Calculated properties

Task: estimate the r²SCAN result for Sc₂Cr₃S₁₂ (space group C2/m).
Answer: theoretical density 3.10 g/cc, formation energy with respect to competing phases 190 meV atom⁻¹ and cohesive energy 4.10 eV/atom

Q: What does r²SCAN+rVV10 give for Gd₂PdAuSe₅ (space group C2/m)?
A: The theoretical density is 6.85 g/cc, the formation energy with respect to competing phases is 142 meV atom⁻¹, the cohesive energy is 4.54 eV/atom and the density of states at the Fermi energy is 0.02 per eV per atom.